Simulation summary

At the LDA level, Al4GaInTe6 in Cm (remark: doubtful: it includes the strain energy of another functional's geometry) shows an energy of mixing from GaAl2Te3 and InAl2Te3 in the C2/m structure of 2.479 meV/atom.